{"formula": "hexagonal molybdenum phosphide", "case": "-1% [11-20] uniaxial strain", "xc": "PBE", "lowest optical phonon at the zone centre (negative if imaginary) [cm⁻¹]": 390.5}
{"formula": "Pt2SeTe", "case": "sheet, constrained to the Pt2STe lattice", "xc": "LDA", "lowest optical phonon at the zone centre (negative if imaginary) [cm⁻¹]": 100.7}